Computed values

otherwise H-terminated Si(001)-(2×1), reaction C2H4(g) → C2H4* (addition to dangling bonds; one C atom bonds to each site) at the two atoms of one dimer (bare Si and bare Si), 2.36 nm² cell
functional: transition-state theory on rev-vdW-DF2//r2SCAN+rVV10
remark: r2SCAN+rVV10 missed its lab check on barriers
log10(rate/s⁻¹) per free site from the gas at 1 Torr, 600 °C: 4.4
log10(rate/s⁻¹) per free site from the gas at 1 Torr, 800 °C: 4.0
log10(rate/s⁻¹) per free site from the gas at 1 Torr, 1000 °C: 3.8
log10 of the rate constant in s⁻¹ from the adsorbed state at 400 °C: 11.6
log10 of the rate constant in s⁻¹ from the adsorbed state at 600 °C: 11.8
log10 of the rate constant in s⁻¹ from the adsorbed state at 800 °C: 11.9

hydroxylated α-cristobalite SiO2(101) with 4.9 single silanols per nm², reaction O-SiMe3* + SiCl4 → O-SiCl3* + SiMe3Cl (inhibitor's displacement; following O-H* + SiMe3(NMe2) → O-SiMe3* + HNMe2; the grafted Si is bonded to one O of the surface), 1.63 nm² cell
functional: transition-state theory on HSE06-D3(BJ)//r2SCAN+rVV10
remark: not checked against measurements
log10(rate/s⁻¹) per free site from the gas at 1 Torr, 100 °C: -34.0
log10(rate/s⁻¹) per free site from the gas at 1 Torr, 200 °C: -27.0
log10(rate/s⁻¹) per free site from the gas at 1 Torr, 300 °C: -22.4
log10(rate/s⁻¹) per free site from the gas at 1 Torr, 400 °C: -19.1
log10 of the rate constant in s⁻¹ from the adsorbed state at 100 °C: -29.4
log10 of the rate constant in s⁻¹ from the adsorbed state at 200 °C: -21.1